Computed values

Within r2SCAN on r2SCAN+rVV10 geometries, intact adsorbed BuSH on fluorinated monoclinic HfO$_{2}$($\bar{1}$11) with a surface F density of 18.3 × 10¹⁴ cm⁻² (0.76 nm⁻² coverage) (remark: the surface is metastable, as it has a lower form; a bond of the surface opens) is found to have a change in vacuum level on adsorption (after minus before) of -0.64 eV.

Intact adsorbed SiMe2(NMe2)2 on amorphous Al2O3 with 7.2 F per nm² (coverage 0.90 per nm²) was studied in r2SCAN on r2SCAN+rVV10 geometries (remark: one small patch, and a learned potential made the glass; the surface is metastable, as it has a lower form), where its change in vacuum level on adsorption (after minus before) equals -2.33 eV.

Within r2SCAN on r2SCAN+rVV10 geometries, the adsorbed product of the step O-AlMeCl* + O3 → O-AlCl(CH2-OOOH)* (earlier: AlMe2Cl monomer binds at O-H and loses Me as CH4) on α-cristobalite SiO$_{2}$(101) slab with single (Q3) silanols at a coverage of 4.9 nm⁻² (0.61 nm⁻² coverage) (remark: the product may have lower forms) is found to have a change in vacuum level on adsorption (after minus before) of 0.10 eV.